First-principles data

Formula & Space group & Functional & Result \\
\hline
BaSc$_{24}$S$_{25}$ & I4/m & r2SCAN, for its lowest face & γ$_s$ 0.44 J/m2; Φ 2.05 eV \\
GdAl$_{23}$Si$_6$O$_{48}$ (20-1) surface & Pm & r²SCAN & specific surface energy 1.33 J/m2 \\
Th$_2$MoTc$_2$CoSi$_4$ (103) surface & Ibam & r²SCAN & specific surface energy 1.74 J/m2 \\
Ba$_3$Al$_{12}$Se$_{20}$ & Pmn2$_1$ & r²SCAN & calculated density 4.10 g/cm3; energy above the convex hull of competing phases 50 meV/atom; cohesive energy (E$_{coh}$) 4.10 eV/atom \\